compound  space group  system  theory  remark  ⁴⁵Sc isotropic hfc constant [MHz]  b(⁴⁵Sc) (where A∥ = a + 2b) [MHz]
monoclinic HfO2  P2_1/c  Sc–Nb defect pair (ScHf–NbHf), charge +1, spin 1/2, about C1 symmetry, nucleus: Sc with 7 O at 2.12 to 2.28 Å, part of the defect, 2.19 Å from the atom with the most spin  PBEsol on HSE06 geometries  transition-metal guests' couplings missed their lab check  -8.20  0.26